Calculated properties

compound & symmetry & system & theory & remark & result \\
\hline
near-interface O vacancy with 2 N substituted for 2 O beside it, for amorphous HfO$_2$ on amorphous In$_2$O$_3$ & - & a-In$_2$O$_3$ side of interface 1, d = 2.4 Å & HISS & one site in one model; a metastable level in HSE06; includes a wider rearrangement of the stack; the same calculation in HSE06 missed its lab check & transition level above valence band of amorphous In2O3 (+1/0) 1.92 eV \\
wurtzite AlN co-doped with Mg (16.7% of cation sites) and Ta (8.33% of cation sites) & - & (0001) film, -1% biaxial strain, one Al$_{36}$Mg$_8$Ta$_4$N$_{48}$ SQS & PBEsol & not checked against measurements & longitudinal sound speed along c at open circuit 8.83 km/s \\
thermal Rh ALD on Rh(111) with ethylcyclopentadienylrhodium dicarbonyl pulsed first and CH$_3$CH$_2$OH second & - & doses: 10 Pa for 2 s then 100 Pa for 10 s, with 5 s purges & a mean-field microkinetic model on RPBE//rev-vdW-DF2 (worse than guessing on published processes) & this model missed its lab check; the model has no sink for the precursor's carbon, so any that stays limits growth; unlimited, CVD-like growth from an endless supply of gas, with solid C favoured & net Rh growth per cycle (200 °C) 15 atoms/nm²; net Rh growth per cycle (300 °C) 220 atoms/nm²; net Rh growth per cycle (400 °C) 190 atoms/nm² \\
C & Fd$\bar{3}$m & Pt$_{C}$, μ$_i$ = μ$_i$(pure element) for every species & rev-vdW-DF2 with HSE06 band edges & not converged with the cell's size; not checked against measurements & formation energy with Fermi level in mid gap 12.97 eV; most stable charge with Fermi level in mid gap 0.00 e \\
a-HfO$_2$ with an OH site density of 6.7 sites/nm² & - & HfCl4 adsorbed on a full inhibitor layer of butanethiol (bound by BuSH + OH* → C4H9S* + H2O; 3.3 per nm²), 1.19 nm² surface unit cell & transition-state theory on r²SCAN+rVV10 & not checked against measurements; one patch of a glass that a learned potential made; with estimated vibrations & Arrhenius activation energy of molecular desorption (250 °C) 1.48 eV; log10 of the prefactor of molecular desorption in s⁻¹ (250 °C) 18.2; log10 of the rate constant of molecular desorption in s⁻¹ (150 °C) 0.5; log10 of the rate constant of molecular desorption in s⁻¹ (250 °C) 3.9; log10 of the rate constant of molecular desorption in s⁻¹ (350 °C) 6.2 \\
Pt & Fm$\bar{3}$m & sulfur on a platinum site at a coherent twin boundary (CTB) on (111) & RPBE on r²SCAN geometries & not checked against measurements; a lower structure may be missing & segregation energy (on the site nearest the fault plane, negative if bound) -0.127 eV \\
amorphous oxide of In and Ga in the atomic ratio 3:1 & - & O atom (bonded to 3 In and 1 Ga; 2.80 Å from the defect) at an O vacancy holding one H (charge -1; as H on metal; the missing O was bonded to 1 In and 2 Ga; nearest metals Ga at 1.7 Å, Ga at 1.9 Å, In at 2.0 Å, In at 3.2 Å and Ga at 3.2 Å) & HSE06 on r²SCAN geometries & such values missed their lab check; a learned potential made the glass; it may ionize in a larger cell; metals trap two of the electrons, and in HSE06 such forms are almost never as stable as charge +1 & quadrupole coupling C_Q of ¹⁷O -1.61 MHz \\
Ru(0001)/a-HfO$_2$/Ru(0001) & - & Hf atom (bonded to 5 O at 2.09 to 2.21 Å and 1 Ru at 2.69 Å; 2.5 Å into the amorphous HfO2 from the electrode's outer plane) in a stack & PBEsol ΔSCF on r²SCAN geometries & atoms' shifts narrowly missed their lab check; one small model of the interface; the stack has a lower, rebuilt form; the shift's zero is unsure by a few tenths of an eV; the frozen core made Hf's shifts 21% too large in test molecules & core-level Hf 4f binding-energy shift (relative to the mean line 3 to 5.5 Å from the metal in the amorphous HfO2) -0.27 eV; initial-state part of the Hf 4f shift (relative to the mean line 3 to 5.5 Å from the metal in the amorphous HfO2) 0.28 eV; final-state (screening) part of the Hf 4f shift (relative to the mean line 3 to 5.5 Å from the metal in the amorphous HfO2) -0.55 eV \\
gaseous Si(SiH3)Cl3 & - & name: trichloro(silyl)silane & PBE0-D3(BJ)//ωB97X-D3(BJ) & - & vertical ionization energy 10.39 eV; adiabatic ionization energy 9.58 eV \\
Gd/Nb co-doped tetragonal HfO$_2$ (P42/nmc) with 6.25% Gd and 6.25% Nb on the cation sites & - & fully relaxed, single Hf$_{28}$Gd$_2$Nb$_2$O$_{64}$ SQS & r²SCAN+rVV10 & the tetragonal cell is distorted, and is tetragonal only on average & effective coordination number of O 3.2; mean bond length of O 2.127 Å \\
aqueous equilibrium [TaO(OH)4(H2O)]⁻ + C6H8O7 ⇌ [Ta(C6H5O7)(OH)3]⁻ + 3 H2O & - & ligand, in any protonation state: citrate & ωB97M-V/SMD//B3LYP-D4 with no outer waters & not checked against measurements, and ωB97M-V/SMD's mean absolute error on binding constants is 8.1 log units & log10 of the equilibrium constant at 25 °C 20.2; standard Gibbs energy of reaction at 25 °C -115.4 kJ/mol \\
cyclo[C(CCH$_2$)CHCHCHCH] on Ru/Si-terminated CsCl-type RuSi(110) & - & - & optB88-vdW//rev-vdW-DF2 & the same calculation in rev-vdW-DF2 missed its lab check on binding energies & harmonic free energy of adsorption at 10 Pa (200 °C) -0.78 eV; harmonic free energy of adsorption at 10 Pa (300 °C) -0.45 eV; harmonic free energy of adsorption at 10 Pa (400 °C) -0.13 eV \\
gas-phase reaction Y(allyl)3 → Y(allyl)2 + allyl & - & - & PBE0-D3(BJ) & - & shortest Y-C distance to the leaving ligand in the reactant 2.495 Å; longest Y-C distance to the leaving ligand in the reactant 2.597 Å; total Wiberg-Mayer bond order to the leaving ligand 0.94; Bader charge on the leaving ligand in the reactant -0.65 e; electronic dissociation energy to unrelaxed fragments 335 kJ/mol \\
gaseous MoF5(SMe) & - & name: pentafluoro(methanethiolato)molybdenum & ωB97M-V//ωB97X-D3(BJ) & - & change in the cation's energy on relaxing from the neutral's geometry -0.95 eV; change in the anion's energy on relaxing from the neutral's geometry -0.75 eV \\
hydroxylated ($\bar{1}$11) surface of monoclinic ZrO$_2$, with 4.5 bridging OH groups per nm² & - & MoCl5 adsorbed on a full inhibitor layer of bis(dimethylamino)dimethylsilane (bound by SiMe2(NMe2)2 + H* → SiC4H12N* + C2H7N; 2.3 per nm²), less one molecule per cell,, 1.33 nm² surface unit cell & transition-state theory on rev-vdW-DF2//r²SCAN+rVV10 & not checked against measurements; with estimated vibrations & Arrhenius activation energy of molecular desorption (400 °C) 2.95 eV; log10 of the rate constant of molecular desorption in s⁻¹ (250 °C) -10.7; log10 of the rate constant of molecular desorption in s⁻¹ (400 °C) -4.3; log10 of the rate constant of molecular desorption in s⁻¹ (550 °C) -0.3 \\
polar orthorhombic Hf$_{0.5}$Zr$_{0.5}$O$_2$ (space group 29) with cation-site Y at 6.25% and compensating O vacancies on 1.56% of the O sublattice & - & film constrained in plane to the (111) net of the polar phase, biaxially strained by +1%, own lowest-energy orientation, alloy modeled by one Hf$_{15}$Zr$_{15}$Y$_2$O$_{63}$ SQS & LDA & not checked against measurements & energy relative to the polar Pca21 film 0.0 meV per formula unit \\
rhombohedral Sb2Te3 & R-3m & interstitial C & r²SCAN+rVV10 & - & distance from the C atom to its nearest neighbour, Te (charge -2) 2.12 Å \\
clean NiAl(110) surface & - & In atom (in C2H6In; bonded to 2 C, and to 2 Ni and 2 Al of the surface) of reacted InMe3 (split into C2H6In (on Al and Ni) and CH3 (on Al and Ni)), adsorbed at a surface density of 1.08 × 10¹⁴ per cm² & r²SCAN on r²SCAN+rVV10 geometries & other products may be lower & Bader charge of In (ground state) 0.82 e; Bader charge of In (with the core hole, counting its charge) 0.84 e; adsorbate's gain of Bader electrons with the core hole (which overstates the charge transfer) 0.93 \\
polar orthorhombic Hf$_{0.5}$Zr$_{0.5}$O$_2$ (space group 29) with cation-site Sc at 18.8% and compensating O vacancies on 4.69% of the O sublattice & - & fully relaxed, single Hf$_{13}$Zr$_{13}$Sc$_6$O$_{61}$ SQS & PBEsol & not checked against measurements; the polar phase is strongly distorted; a more distorted form of the stress-free polar phase is lower & lattice constant a 5.167 Å; lattice constant b 5.047 Å; lattice constant c 5.069 Å \\
amorphous In-Ga-Zn oxide (In:Ga:Zn = 5:1:6) & - & O atom (neighbours In at 2.09 Å (which has 4 O), In at 2.15 Å (5 O), In at 2.21 Å (5 O), In at 2.44 Å (6 O); 1.77 Å from the defect) at an O vacancy (charge +2; the missing O was bonded to 4 In; nearest metals In at 1.7 Å, In at 2.1 Å, In at 2.3 Å, In at 2.5 Å and Zn at 3.2 Å) & HSE06 on r²SCAN geometries & such values missed their lab check; a learned potential made the glass; includes a lasting rearrangement of the glass & quadrupole coupling C_Q of ¹⁷O -3.11 MHz; field-gradient asymmetry η 0.86 \\
gaseous RuF3 & - & - & ωB97M(2)//PBE0-D3(BJ) & - & energy of the doublet relative to the quartet 33.1 kJ/mol \\
gas-phase dissociative ionization e⁻ + GeCl(OMe) → GeCl⁺ + OCH3 + 2 e⁻ & - & - & ωB97M-V//ωB97X-D3(BJ) & not checked against measurements & thermochemical threshold energy at 0 K 11.18 eV \\
anatase TiO$_2$ co-doped with 1 Zn substituting for Ti and 2 interstitial H per 8 formula units & - & lowest-energy config. found, stress σ = 0, s.g. P1 & HSE06 on r²SCAN+rVV10 geometries & not checked against measurements & calculated band gap 3.57 eV \\
dissociative ionization of gas-phase OsF$_4$ by electron impact to give OsF$_3$⁺ + F + 2e⁻ & - & - & B2GP-PLYP-D3(BJ)//ωB97X-D3(BJ) & not checked against measurements; a ground state's spin is unsure & thermochemical threshold energy at 0 K 13.90 eV \\